crystal & space group & system & theory & remark & energy of substitution [eV] \\
\hline
Au$_4$CuSn$_3$ & P$\bar{6}$m2 & Ni substituting for Cu (Ni$_\text{Cu}$), on 1 of 4 sublattice sites & MACE-MPA-0 (machine-learned potential) & - & 0.49 \\
BaMgLa2O5 & Immm & Sr substituting for Ba, 1 in 5 & MS1 & doubtful: it includes the strain energy of another functional's geometry & 0.30 \\